crystal & symmetry & system & functional & result \\
\hline
Mo₃V₃Ta₂ & Immm & - & r²SCAN & orbital-resolved DOS at EF for Ta 5d (eV⁻¹ per Ta atom) 0.76; orbital-resolved DOS at EF for V 3d (eV⁻¹ per V atom) 0.93; orbital-resolved DOS at EF for Mo 4d (eV⁻¹ per Mo atom) 0.63 \\
SnY₂CaO₆ & R-3 & - & r²SCAN shifted to the HSE06 gap & photon energy at which the direct absorption coefficient reaches 1 μm⁻¹ 5.97 eV; computed blueshift of the absorption onset from the bandgap 0.28 eV; photon energy at which the direct absorption coefficient reaches 10 μm⁻¹ 6.45 eV; coefficient of direct absorption for 589 nm light 0.00 per μm; ideal solar conversion efficiency of a 0.5 micron thick PV cell without phonon-assisted absorption 0.0 % \\
Cs₅OCl₂F & Cmc2₁ & - & r²SCAN+SOC & VB spin splitting 0.00 meV; energy separation of the spin-split conduction bands 0.00 meV \\
PtPd₂Ca₂ & Immm & - & r²SCAN & CIE L* 72; CIELAB a* 0.00; color parameter b* -6; CIELAB chroma 6 \\
Ca5ScAg6 & Cmmm & - & r²SCAN & occupation n_3d per Sc atom 1.9; occupied Sc 3d band center relative to the Fermi level -1.39 eV; occupation n_4d per Ag atom 9.9; occupied Ag 4d band center relative to the Fermi level -5.08 eV \\
Np₂O₂S & P-3m1 & - & r²SCAN shifted to the HSE06 gap & ordinary-ray index of refraction at a wavelength of 589 nm 3.68; refractive index n in the crystallographic c direction at λ = 589 nm 3.36 \\
K2HgGeBr6 & R3 & - & r²SCAN+rVV10 & mean Bader charge on potassium atoms 0.87 e; mean Bader charge on mercury atoms 0.75 e; mean Bader charge on germanium atoms 1.02 e; mean Bader charge on bromine atoms -0.59 e \\
BaNa₂Si₄ & Ima2 & - & r²SCAN & stiffness coefficient c11 48.9 GPa; stiffness coefficient c12 20.0 GPa; stiffness coefficient c13 20.7 GPa; stiffness coefficient c22 43.0 GPa; stiffness coefficient c23 17.4 GPa; stiffness coefficient c33 49.7 GPa \\
UH2I2Cl2 & C2/m & - & r²SCAN+rVV10 shifted to the HSE06 gap & long-wavelength refractive index 1.87; high-frequency relative permittivity 3.49; refractive index n (λ = 589 nm) 1.92; birefringence Δn at long wavelengths 0.109; birefringence value (Δn) at λ = 589 nm 0.142; Abbe coefficient 19 \\
Ga₂Pt₂YSr & P-3m1 & - & r²SCAN & stiffness coefficient c11 150 GPa; stiffness coefficient c12 90.6 GPa; stiffness coefficient c13 57.6 GPa; stiffness coefficient c33 85.0 GPa; stiffness coefficient c44 28.5 GPa; stiffness coefficient c14 2.8 GPa \\
Mo₃ThRb₂O₁₂ & C2/c & - & r²SCAN & shortest Mo–O bond length 1.71 Å; shortest Th–O bond length 2.33 Å; shortest Rb–O bond length 2.85 Å \\
CuSbAsO6 & C2/c & - & r²SCAN+U & ΔHf -1.31 eV per atom \\
Ag₅LaCa₄ & P4/mmm & - & r²SCAN & volume per atom 25.6 Å^3/atom \\
Cr₃Ti₂Si₄ & P2₁/c & - & r²SCAN & largest sphere-integrated spin magnetic moment 1.78 Bohr magnetons; relative energy of the lowest-lying non-altermagnetic spin structure (lowest altermagnet taken as zero) -45 meV per magnetic atom \\
Na2CuF4 & P21/c & - & r²SCAN & magnetic moment 0.00 μB per atom \\
AlPtRhMn & I-4m2 & - & r²SCAN & stiffness coefficient c11 294 GPa; stiffness coefficient c12 125 GPa; stiffness coefficient c13 172 GPa; stiffness coefficient c33 258 GPa; stiffness coefficient c44 113 GPa; stiffness coefficient c66 107 GPa \\
ilmenite-type TiSnO3 & R-3 & 119Sn Mössbauer spectrum & r²SCAN+rVV10 & δIS (Sn, rel. to CaSnO₃ or SnO₂) 2.88 mm/s; quadrupole splitting ΔEQ of Sn 1.71 mm/s; Vzz at the Sn nucleus -20.7 ×10²¹ V/m²; ηQ(Sn) 0.00 \\
Au₅Mg₄Ge & P4/mmm & - & r²SCAN & Vzz at the Ge nucleus -3.38 ×10²¹ V/m²; ηQ(Ge) 0.00; magnitude of the Ge quadrupole coupling constant 16.0 MHz; highest ν_NQR(Ge) 2.67 MHz \\
Sr2RhZn3Ge4 & P-4m2 & - & r²SCAN & Vzz at the Sr nucleus -1.19 ×10²¹ V/m²; ηQ(Sr) 0.54; magnitude of the Sr quadrupole coupling constant 8.77 MHz; highest ν_NQR(Sr) 1.43 MHz \\
ZnCo₄Fe₃ & P4/mmm & - & r²SCAN & CIE L* 80; CIELAB a* 2; color parameter b* 2; CIELAB chroma 3 \\
SnTiNi₂ & P6₃/mmc & - & r²SCAN & orbital-resolved DOS at EF for Ni 3d (eV⁻¹ per Ni atom) 0.70; orbital-resolved DOS at EF for Ti 3d (eV⁻¹ per Ti atom) 1.28; orbital-resolved DOS at EF for Sn 5s (eV⁻¹ per Sn atom) 0.011; orbital-resolved DOS at EF for Sn 5p (eV⁻¹ per Sn atom) 0.36 \\
Ru₂CoHfB & P4/mmm & - & r²SCAN & occupation n_2p per B atom 2.5; occupied B 2p band center relative to the Fermi level -4.57 eV \\
W₃CrLi₄O₁₂ & P1 & - & r²SCAN+U & electron density-of-states effective mass 3.9 m₀; effective density of states in the conduction band at room temperature 2e+20 cm^-3; ΔE to next CB (same spin) 0.04 eV; hole eff. mass 4.6 m₀; effective hole mass for density of states calculations 5.4 m₀; effective density of states for holes at room temperature 3.2e+20 cm^-3 \\
Na2CoTiF8 & Cmmm & - & HSE06 & computed minimum vertical gap between the valence and conduction bands 3.33 eV \\